Computed values

AM05 predicts that CoFe2 (space group #139) has a net spin moment of 2.30 Bohr magnetons per atom. HSEsol gives PdCo (space group #62) a net spin moment of 1.26 Bohr magnetons per atom. Experimentally, PdCo (Fm-3m) has a saturation moment per atom of 1.16 μB (extrapolated to 0 K and infinite field, magnetic induction). DFT-LDA gives MnMg2Cl6 (space group #12) (spins ferromagnetic) a net spin moment of 0.56 Bohr magnetons per atom. DFT-LDA gives CoTaZrSi2 (space group #119) a net spin moment of 0.25 Bohr magnetons per atom. DFT (PBEsol) gives CrNb2Ti2N5 (space group #166) (R-3m order with 43% unlike pairs) a net spin moment of 0.20 Bohr magnetons per atom. AM05 predicts that cobaltous oxide (CoO) (space group #186) (remark: not the ground state) has a net spin moment of 0.51 Bohr magnetons per atom. HSE06 hybrid DFT predicts that NiMnSb2 (space group #164) (remark: not the ground state) has a net spin moment of 1.27 Bohr magnetons per atom. r2SCAN meta-GGA gives Co8Ir3Fe3 (space group #65) (-1.5% uniaxial strain along [010]) a net spin moment of 1.85 Bohr magnetons per atom. r2SCAN-L gives Cd2Fe3Ti (space group #123) (remark: doubtful) a net spin moment of 0.91 Bohr magnetons per atom. r2SCAN meta-GGA predicts that AlMn8 (space group #139) (remark: doubtful) has a net spin moment of 0.75 Bohr magnetons per atom. r2SCAN meta-GGA gives Mn7Ga2O6 (space group C2/m) a net spin moment of 1.86 Bohr magnetons per atom. r2SCAN meta-GGA predicts that Ni5Co (space group #123) (+1% biaxial strain in the (001) plane) has a net spin moment of 0.92 Bohr magnetons per atom. DFT-LDA gives SnU (space group #166) a net spin moment of 0.86 Bohr magnetons per atom. DFT (PBEsol) predicts that AlFeLa2O6 (space group #12) has a net spin moment of 0.50 Bohr magnetons per atom. r2SCAN meta-GGA gives CrRuTlO6 (space group #162) a net spin moment of 0.50 Bohr magnetons per atom. HSE06 hybrid DFT gives MnCo2In3 (space group P4/mmm) a net spin moment of 1.11 Bohr magnetons per atom. r2SCAN meta-GGA predicts that uranium monobismuthide (UBi) (space group #225) has a net spin moment of 1.48 Bohr magnetons per atom. DFT (PBEsol) predicts that Rh9CrV2 (space group #123) (on the lattice of V2CrCo9) has a net spin moment of 0.05 Bohr magnetons per atom. AM05 gives Cu4Ti3Mg (space group #166) a net spin moment of 0.22 Bohr magnetons per atom. DFT (PBEsol) gives Fe4P5O13 (space group #2) (remark: not the ground state; doubtful: the cells may be in different spin or electronic states, so their differences needn't come from the stated change) a net spin moment of 0.77 Bohr magnetons per atom. DFT (PBEsol) gives GaCu2Fe (space group #123) a net spin moment of 0.37 Bohr magnetons per atom. HSE06 hybrid DFT predicts that Pd9Fe2Hf (space group #123) (+2% biaxial strain in the (110) plane) has a net spin moment of 0.75 Bohr magnetons per atom. DFT-LDA gives Al4CoIr5 (space group #123) a net spin moment of 0.27 Bohr magnetons per atom. PBEsol+SOC gives Ru11Si5 (space group #221) a net spin moment of 0.19 Bohr magnetons per atom. r2SCAN meta-GGA predicts that AlMnSbS (space group #160) (remark: not the ground state) has a net spin moment of 1.25 Bohr magnetons per atom. r2SCAN meta-GGA gives Pd4MnSc5 (space group #123) a net spin moment of 0.32 Bohr magnetons per atom. r2SCAN meta-GGA predicts that Pd5Ni4 (space group Immm) (-2% uniaxial strain along [100]) has a net spin moment of 0.57 Bohr magnetons per atom. BLYP gives CoPt2TiGe2 (space group #187) (at 9 GPa) a net spin moment of 0.11 Bohr magnetons per atom. r2SCAN meta-GGA gives ScTiBr6 (space group #148) (on the lattice of TiGaBr6) a net spin moment of 0.12 Bohr magnetons per atom. r2SCAN+D3(BJ)+SOC gives O (space group P42/mnm) (at 4 GPa) a net spin moment of 1.00 Bohr magnetons per atom. HISS predicts that Ba2SrFe3O9 (space group P-3m1) (+2.25% shear strain between [11-20] and [1-100]) has a net spin moment of 0.80 Bohr magnetons per atom. optPBE-vdW predicts that Mn5WTi4 (space group #123) has a net spin moment of 0.13 Bohr magnetons per atom.